DFT results

r2SCAN meta-GGA predicts that Ca5GaGe2 (I4/mcm) has an elastic constant (C11) of 79.3 GPa, an elastic constant (C12) of 24.4 GPa, an elastic constant (C13) of 20.5 GPa, an elastic constant (C33) of 55.5 GPa, an elastic constant (C44) of 21.4 GPa and an elastic constant (C66) of 40.9 GPa.
r2SCAN meta-GGA predicts that VIrGe (P-6m2) has a wavelength (dip in reflectance) of 550 nm and a reflectance (dip in reflectance) of 49 %.
r2SCAN+U predicts that LaMn3Ga4O12 (Im-3) has a distance to the next valence band of its spin of 0.00 eV.
r2SCAN+U predicts that Tl4MoF7 (C2/m) has a mean field temperature of 95 K, a Curie Weiss temperature of -94 K, a magnon bandwidth of 16 meV and a fastest magnon speed of 10 km/s.